DFT results

NbV4Si3 (I4/mcm), +2.4% biaxial strain in the (001) plane by DFT (r2SCAN) -> volume 14.0 Å3/atom
BiRuSc2O6 (No. 146) by DFT (PBEsol) -> magnetic moment per atom 0.10 μB per atom